First-principles data

crystal & space group & functional & result & measured \\
\hline
ZnCN2 & I-42d & HSE06 & calculated E$_{g}$^dir 5.34 eV & - \\
Ag2GeO3 & P212121 & HSE06 & calculated E$_{g}$^dir 1.28 eV; calculated band gap in the presence of spin-orbit coupling 1.24 eV & Ag2GeO3 (phase not stated): band gap 1.8 eV \\